First-principles data

Task: estimate the binary-encounter-Bethe (BEB) theory on G0W0 levels//ωB97X-D3(BJ) result for gaseous Hf(CF3)(NMe2)3 (name: tris(dimethylamido)(trifluoromethyl)hafnium) (remark: not checked against measurements).
Answer: total electron-impact ionization cross section at 10 eV 0.593 Å², total electron-impact ionization cross section at 12 eV 1.81 Å², total electron-impact ionization cross section at 15 eV 4.52 Å², total electron-impact ionization cross section at 20 eV 11.6 Å², total electron-impact ionization cross section at 30 eV 22.6 Å² and total electron-impact ionization cross section at 50 eV 32.2 Å²

Task: estimate the RPBE on rescaled rev-vdW-DF2 geometries result for subsurface interstitial H under the Pd(111) surface (the most weakly bound atom of an adsorbed layer of 15.1 H atoms/nm² (9 per cell), with the others left on the surface, most stable site up to 2.15 Å deep) (remark: the same calculation in rev-vdW-DF2 missed its lab check on pure metals).
Answer: energy relative to H on the surface 0.30 eV

Task: estimate the r2SCAN on r2SCAN+rVV10 geometries result for a surface Mo atom (bonded to H and 10 Mo, and to Si of the adsorbate; level with the adsorbate-free surface's top heavy atom; one of 2 alike) beside intact adsorbed SiH2(NMe2)2 on pristine molybdenum (110) substrate (adsorbate coverage of 0.89 per nm²).
Answer: Bader charge of Mo (ground state) 0.12 e and Bader charge of Mo (with the core hole, counting its charge) -0.36 e

Task: estimate the RPBE result for Mo at the Σ3 (111)[1-10] STGB in bcc W (1.44 solutes per nm² of boundary) (remark: the same calculation in r2SCAN missed its lab check).
Answer: segregation energy from its most stable site in bulk W (negative if bound) (most stable site) -0.11 eV

Task: estimate the PBEsol ΔSCF on r2SCAN geometries result for a La_Al-Y_Al pair in alpha-aluminium oxide (space group R-3c) (charge 0, atom: O with 4 Al at 1.89 to 2.14 Å and 1 La at 2.84 Å, 2.8 Å from the defect) (remark: such values missed their lab check).
Answer: core-level O 1s binding-energy shift (relative to the perfect crystal) 0.06 eV

Task: estimate the DFT (r2SCAN) result for an ordered alloy with O on 1 of 16 Ge sites in Ge (space group Fd-3m) (neutral Ge15O cell of symmetry Imm2, in tension along [111], other stresses relaxed) (remark: the cell distorts with no load, and only one orientation of that was followed).
Answer: true tensile stress (at 1% tensile strain) 1.18 GPa, true tensile stress (at 2.5% tensile strain) 2.82 GPa, true tensile stress (at 5% tensile strain) 5.29 GPa, true tensile stress (at 7.5% tensile strain) 7.48 GPa, true tensile stress (at 10% tensile strain) 9.03 GPa and true tensile stress (at 12.5% tensile strain) 10.2 GPa

Task: estimate the r2SCAN+rVV10 result for polar orthorhombic (Pca21) ZrO2 with Sc on 12.5% of the cation sites and W on 6.25% of the cation sites (stress-free, one quasi-random Zr26Sc4W2O64 cell, uniform polarization reversal through the tetragonal structure) (remark: this method missed its lab check; real films switch at far lower fields).
Answer: intrinsic coercive field from the path's steepest slope (forward) 8.2 MV/cm and intrinsic coercive field from the path's steepest slope (backward) 6.8 MV/cm

Task: estimate the r2SCAN ΔSCF on r2SCAN+rVV10 geometries result for a surface Rh atom (bonded to 9 Rh, and to O of the adsorbate; 0.1 Å above the adsorbate-free surface's top heavy atom) beside reacted WOCl4 (split into Cl2OW (on Rh) and 2 × Cl (on Rh)) on pristine rhodium (111) substrate (adsorbate coverage of 1.01 per nm²) (remark: its lab check passed, but had no case like this; other products may be lower).
Answer: core-level Rh 3d5/2 binding energy (from the Fermi level, calibrated to one measured line) 306.91 eV, core-level Rh 3d5/2 binding-energy shift (relative to the substrate's own line) -0.31 eV, initial-state part of the Rh 3d5/2 shift (relative to the substrate's own line) -0.36 eV and final-state (screening) part of the Rh 3d5/2 shift (relative to the substrate's own line) 0.05 eV